DFT results

compound & space group & method & density of electronic states at ε$_F$ [per eV per atom] \\
\hline
Sr$_3$Ni$_2$In$_3$ & C2/m, No. 12 & DFT-r2SCAN & 0.48 \\
NiIrSi$_2$ & Pmc2$_1$, No. 26 & DFT-r2SCAN & 0.31 \\
Zr2RhAl3 & P63/mmc & DFT-r2SCAN & 0.60 \\
CsYbCoS3 & Cmcm & r²SCAN+rVV10 & 0.51 \\
ordered CoAs$_{0.25}$P$_{0.75}$ & Pm, No. 6 & DFT-r2SCAN & 0.30 \\
Nb4GaSiC2 & P-6m2 & DFT-r2SCAN & 0.32 \\
CeNiSnH & Pnma, No. 62 & DFT-r2SCAN & 0.53 \\
La$_6$IrSn$_2$ & P-62m, No. 189 & DFT-r2SCAN & 1.03 \\
Sr$_2$Pd$_{12}$Sb$_7$ & P-3, No. 147 & DFT-r2SCAN & 0.48 \\
Ti4Nb4Rh & I4/mmm & DFT-r2SCAN & 1.47 \\
TiCo6Ge6 & P6/mmm & DFT-r2SCAN & 0.40 \\
Ca$_2$Ni$_3$CuSn$_4$ & P-4m2, No. 115 & DFT-r2SCAN & 0.48 \\